First-principles data

Within PBEsol, Y2ScAlN4 (R3m) is found to have a Hill shear modulus of 113.8 GPa, a polycrystalline Young's modulus (Hill) of 285.1 GPa, an elastic stiffness coefficient c11 of 341.6 GPa, an elastic stiffness coefficient c12 of 129.9 GPa and an elastic stiffness coefficient c13 of 97.12 GPa. Nb5SbO6 (I4/mmm) was studied in MACE-MPA-0 (machine-learned potential), where its Hill shear modulus equals 57.34 GPa, its polycrystalline Young's modulus (Hill) equals 155.1 GPa and its largest normal-mode wavenumber at the simulation cell's Brillouin-zone center equals 473.7 cm^-1. Mg2In3AlO8 (R-3m) was studied in MACE-MPA-0 (machine-learned potential), where its Hill shear modulus equals 64.16 GPa, its polycrystalline Young's modulus (Hill) equals 166.9 GPa, its elastic stiffness coefficient c11 equals 230.6 GPa, its elastic stiffness coefficient c12 equals 100.2 GPa, its elastic stiffness coefficient c13 equals 83.83 GPa and its elastic stiffness coefficient c33 equals 261.9 GPa. Within PET-MAD-S 1.6 (machine-learned potential), MgZn3Se4 (P-43m) is found to have a Hill shear modulus of 25.97 GPa, a polycrystalline Young's modulus (Hill) of 67.69 GPa, a largest normal-mode wavenumber at the simulation cell's Brillouin-zone center of 303.7 cm^-1, a ΔH_mix relative to ZnSe (F-43m) and MgSe (F-43m) of 13.84 meV atom⁻¹, a ν_H of 0.303 and a polycrystalline longitudinal sound velocity of 4.412 km/s.